With harmonic transition-state theory on r²SCAN+rVV10//rev-vdW-DF2, we obtain for the reaction SiH2I2* → SiH2I* + I* on Si-terminated Mo3Si(110) precovered with 14.8 F per nm² (1.35 nm² cell) (remark: the same calculation in rev-vdW-DF2 missed its lab check on clean surfaces' barriers; the layer has a lower arrangement that the search missed; the surface itself rearranges; counts from the reactant's rearranged layer; the top may be too high, as its layer is in a higher form than the reactant's; may include a further rebuilding of the surface; only an estimate, as no saddle converged) a log10 of the reaction probability per collision from the gas (300 °C, if the layer doesn't block it) of -21.5.
With harmonic transition-state theory on rev-vdW-DF2, we obtain for the reaction HCOOH* → HCOO* + H* on Rh(211) precovered with 1.7 (Cp) per nm² (1.78 nm² cell) (remark: this method missed its lab check on clean surfaces' barriers; the search may have missed a lower arrangement of the layer; any barrier to entering the layer is left out) a log10 of the reaction probability per collision from the gas (300 °C, if the layer doesn't block it) of 0.0.
Calculations on MoO₂I₂* → MoOI₂* + O* on Mo(321) precovered with 5.4 Al/nm² (lateral cell area: 1.11 nm²) with harmonic transition-state theory on rev-vdW-DF2 (remark: this method missed its lab check on clean surfaces' barriers; may be too fast, as any rise to the separated fragments isn't counted) yield a log10 of the reaction probability per collision from the gas (300 °C) of 0.0.
Calculations on the reaction Ru(CH2CHCHCH2)(PhEt)* → Ru(cyclo[C(CHCH3)CHCHCHCHCH])(CH2CHCHCH2)* + H* on Ru(0001) precovered with 7.5 O per nm² (1.59 nm² cell, PhEt: ethylbenzene) with harmonic transition-state theory on RPBE//rev-vdW-DF2 (remark: may be too fast, as any rise to the separated fragments isn't counted) yield a log10 of the reaction probability per collision from the gas (300 °C, if the layer doesn't block it) of -16.1.
With harmonic transition-state theory on rev-vdW-DF2, we obtain for Si₂H₆* → 2 SiH₃* at Si-terminated C54-TiSi₂(111) covered beforehand by 10.3 CH₃ per square nanometre (lateral cell area: 1.36 nm²) (remark: this method missed its lab check on clean surfaces' barriers; the layer has a lower arrangement that the search missed; the barrier may be too high, as the path starts above the reactants' lowest state; the surface itself rearranges; the program warned about an electronic state; counts from the reactant's rearranged layer; the top may be too high, as its layer is in a higher form than the reactant's; may include a further rebuilding of the surface; the barrier may be too low, as DFT didn't follow the whole path) a log10 of the reaction probability per collision from the gas (300 °C, if the layer doesn't block it) of -26.9.
With harmonic transition-state theory on optB88-vdW//rev-vdW-DF2, we obtain for the reaction W(CH3)6* → W(CH2)(CH3)5* + H* on Si-terminated tetragonal WSi2(112) precovered with 6.4 Cl per nm² (1.24 nm² cell) (remark: the same calculation in rev-vdW-DF2 missed its lab check on clean surfaces' barriers; the layer has a lower arrangement that the search missed; the surface itself rearranges; the layer rearranges into a higher form than its reference, and a lower one may exist; may include a further rebuilding of the surface; only an estimate, as no saddle converged; may be too fast, as any rise to the separated fragments isn't counted) a log10 of the reaction probability per collision from the gas (300 °C, if the layer doesn't block it) of -8.8.
Calculations on adsorbed Ru(CO)₄ splitting into adsorbed Ru(CO)₃ and adsorbed CO on the Al-terminated (100) facet of RuAl, precovered with 7.4 CO nm⁻² (lateral cell area: 1.07 nm²) with harmonic transition-state theory on optB88-vdW//rev-vdW-DF2 (remark: the same calculation in rev-vdW-DF2 missed its lab check on clean surfaces' barriers; may be too fast, as any rise to the separated fragments isn't counted) yield a log10 of the reaction probability per collision from the gas (300 °C, if the layer doesn't block it) of 0.0.
Calculations on the reaction Ni(tmeda)Cl2* → Ni(CH3N(CH2)CH2CH2N(CH3)CH3)Cl2* + H* on Ni/Si-terminated NiSi(111) precovered with 2.6 N(CH3)2 per nm² (1.54 nm² cell, tmeda: tetramethylethylenediamine) with harmonic transition-state theory on RPBE//rev-vdW-DF2 (remark: the barrier may be too low, as DFT didn't follow the whole path; may be too fast, as any rise to the separated fragments isn't counted; may be bound too weakly, as this method favours another spin) yield a log10 of the reaction probability per collision from the gas (300 °C, if the layer doesn't block it) of -29.0.
With harmonic transition-state theory on r²SCAN+rVV10//rev-vdW-DF2, we obtain for MoI₄* dissociation into MoI₃* and I* on the Si-terminated (112) surface of tetragonal MoSi₂ with 7.3 preadsorbed H atoms per nm² (lateral cell area: 1.24 nm²) (remark: the same calculation in rev-vdW-DF2 missed its lab check on clean surfaces' barriers; the surface itself rearranges; the layer rearranges into a higher form than its reference, and a lower one may exist; may be too fast, as any rise to the separated fragments isn't counted) a log10 of the reaction probability per collision from the gas (300 °C, if the layer doesn't block it) of 0.0.
Calculations on Co(CO)₃(NO)* → Co(CO)₂(NO)* + CO* on Co/Si-terminated CoSi(100) with 13.7 Si/nm² preadsorbed (lateral cell area: 1.17 nm²) with harmonic transition-state theory on rev-vdW-DF2 (remark: this method missed its lab check on clean surfaces' barriers; may be too fast, as any rise to the separated fragments isn't counted) yield a log10 of the reaction probability per collision from the gas (300 °C) of 0.0.
With harmonic transition-state theory on rev-vdW-DF2, we obtain for Ir(CH₂CHCH₂)(CO)₃(ads) → Ir(CH₂CCH₂)(CO)₃(ads) + H(ads) on Ir(211) at a CH₂CHCH₂ precoverage of 2.2 nm⁻² (lateral cell area: 1.82 nm²) (remark: this method missed its lab check on clean surfaces' barriers; may be too fast, as any rise to the separated fragments isn't counted) a log10 of the reaction probability per collision from the gas (300 °C, if the layer doesn't block it) of 0.0.
Calculations on the reaction SiH3N(CH3)2* → N(CH3)2* + SiH3* on Si-terminated IrSi(011) (axes b < a < c) precovered with 5.1 F per nm² (lateral cell area: 1.57 nm²) with harmonic transition-state theory on RPBE//rev-vdW-DF2 (remark: the surface itself rearranges; any barrier to entering the layer is left out; only an estimate, as no saddle converged; may be too fast, as any rise to the separated fragments isn't counted) yield a log10 of the reaction probability per collision from the gas (300 °C, if the layer doesn't block it) of -15.8.